First-principles data

According to HSE06, a carbon vacancy close to the interface between a SiO₂ overlayer and 4H-SiC(11̄00) (4H-SiC side of interface 1, depth 3.7 Å, site with 4 Si neighbors) (remark: one site in one model; shallow levels aren't counted) has a lowest-formation-energy charge state with the Fermi level at the valence band edge of 4H-SiC of 2 e and a thermodynamically stable charge state with the Fermi level at the 4H-SiC CBM of -2 e.